DFT results

Calculations on a BaIrSnGe(100) slab (P4/nmm) (d_slab = 10.5 Å) with DFT-HSE06 yield a work function of 2.86 eV.
With WC, we obtain for a Ta₂Nb(101̄0) slab (P3̄m1) (d_slab = 4.0 Å) a work function of 4.20 eV.
Calculations on a Mg₂Au₃Cu(010) slab (Cmmm) (d_slab = 13.4 Å) with DFT-r2SCAN yield a work function of 4.35 eV.
Calculations on a BaCuGa₃(100) slab (I4mm) (d_slab = 6.6 Å) with r2SCAN+D3(BJ)-ATM yield a work function of 3.33 eV.
Calculations on a Ti₃In₃Al₂(101̄0) slab (P6̄2m) (d_slab = 6.4 Å) with HSE12s yield a work function of 3.76 eV.
With DFT-HSE06, we obtain for a La₆PAs₅(010) slab (C2/m) (d_slab = 19.4 Å) a work function of 3.51 eV.
Calculations on a NiAgCu₂(100) slab (I4/mmm) (d_slab = 3.7 Å) with DFT (LDA) (remark: doubtful) yield a work function of 4.88 eV.
Calculations on a (110) film of HfTa₂Mn₃ (about 9 Å thick, with cobalt in place of the outermost manganese) with DFT-HSE06 yield a work function of 4.54 eV.
With DFT-r2SCAN, we obtain for the (0001) surface of TiW3 (R-3m) (4.6 Å film) a work function of 3.64 eV.
With DFT-HSE06, we obtain for a V₇Cr(100) slab (I4/mmm) (d_slab = 4.2 Å) a work function of 4.75 eV.
With DFT-r2SCAN, we obtain for a Zr₂Ta₃Ge₄(010) slab (P2₁/c) (d_slab = 6.9 Å) a work function of 3.65 eV.
With DFT-HSE06, we obtain for an Y₂PtIn(110) slab (P4/mmm) (d_slab = 10.0 Å) a work function of 3.35 eV.
With DFT-PBEsol, we obtain for a Ca₂Zn₃Ge(110) slab (Pmc2₁) (d_slab = 11.4 Å) a work function of 4.35 eV.
With vdW-DF-cx, we obtain for the (10-10) surface of Hf3C2N (P-3m1) (8.4 Å film) a work function of 4.09 eV.
With r2SCAN+SOC, we obtain for an Ag₃SeF₂(010) slab (Immm) (d_slab = 10.3 Å) a work function of 5.26 eV.
Calculations on a (111) film of VRu₃ (about 9 Å thick, with iridium in place of the outermost ruthenium) with DFT-HSE06 yield a work function of 4.96 eV.